First-principles data

[ωB97M-V//ωB97X-D3(BJ)] gas-phase electron-impact dissociative ionization e + (COF)2 → CFCFO⁺ + O + 2e, parent molecule: oxalyl fluoride: thermodynamic threshold energy at 0 K = 18.06 eV
[transition-state theory on optB88-vdW//r2SCAN+rVV10] bare Ru(0001) surface, (cyclopentadienyl)tris(dimethylamido)hafnium adsorbed on a full inhibitor layer of butanethiol (bound by BuSH → C4H9S* + ½ H2; 5.7 per nm²), surface cell area 1.57 nm², p = 10 Pa (remark: not checked against measurements; with estimated vibrations): log10 of the fractional coverage of physisorbed or chemisorbed intact molecules in equilibrium with the gas at 250 °C, not counting reactions = -7.4